Computed values

At the HSEsol level, VCo3Zn2 (P4/mmm, no. 123) (remark: without LO-TO splitting) shows a top optical phonon of 309 cm⁻¹.

At the hybrid DFT (HSE06) level, dhcp Pd ([11-20] axis strained uniaxially by -1.6%) shows a density of states within about 0.2 eV of the Fermi level of 1.146 states/eV per atom, a mean Fermi velocity of 3.492 10⁵ m/s, an energy relative to the unstrained cell of -13.90 meV/atom and a uniaxial stress, positive in tension of 2.911 GPa.